Computed values

Sc$_{2}$Ru$_{5}$B$_{2}$Sb in P4/mbm by r2SCAN => perceptual lightness L* 72, a* (CIELAB colour) 0.00, b* -5, CIELAB chroma C* 5
EuCmO4 in R-3m by r2SCAN => calculated band-gap energy 0.00 eV
C22H38O6 in P1 by r2SCAN+rVV10 shifted to the HSE06 gap => long-wavelength limit of the optical refractive index n$_{∞}$ 1.60, high-frequency relative permittivity 2.57, index of refraction n for 589 nm light 1.62, long-wavelength birefringence 0.084, birefringence Δn at 589 nm 0.092, Abbe no. 60
BiNiO$_{3}$ (bismuth nickel oxide) in R3 by r2SCAN+U => total magnetic moment per atom 0.20 μB per atom
CsRbNpCl$_{6}$ in P$\bar{3}$1c by r2SCAN+U => total magnetic moment per atom 0.33 μB per atom
CsTi3F9 in C2/m by r2SCAN+U => average QTAIM atomic volume of Cs 35.8 Å^3, average QTAIM atomic volume of Ti 8.8 Å^3, average QTAIM atomic volume of F 15.5 Å^3
Ba2Rh2In3 in C2/m by r2SCAN => nearest-neighbour bond length d(Rh–In) 2.72 angstrom, nearest-neighbour bond length d(Ba–Rh) 3.08 angstrom
Ni$_{4}$CuZn$_{7}$ in P$\bar{1}$ by r2SCAN => average QTAIM atomic volume of Ni 12.4 Å^3, average QTAIM atomic volume of Cu 12.5 Å^3, average QTAIM atomic volume of Zn 11.9 Å^3